Comparing methods with experiment: density

Ca3AlSb3 (Pnma). Calculations give 4.09 g/cm³ with r²SCAN, 4.15 g/cm³ with r²SCAN+rVV10 and 4.09 g/cm³ with HSE06. Experiment gives 4.14 g/cm³ (orthorhombic, calculated from X-ray cell).

Sr3Al2As4 (C2/c). Calculations give 4.22 g/cm³ with HSE06, 4.27 g/cm³ with r²SCAN+rVV10, 4.23 g/cm³ with r²SCANh and 4.213 g/cm³ with r²SCAN. Experiment gives 4.259 g/cm³ (monoclinic, 200 K, from X-ray cell).

Cu2MoO4(SeO3) (P21/c). Calculations give 4.69 g/cm³ with r²SCAN+U+rVV10 and 4.71 g/cm³ with r²SCAN+rVV10. In the lab it is 4.607 g/cm³ (calculated from unit cell, X-ray).

Mn3C (Pnma). Calculations give 8.3 g/cm³ with PBEsol, 7.98 g/cm³ with PBE and 6.84 g/cm³ with r²SCAN. Experiment gives 7.53 g/cm³ (X-ray).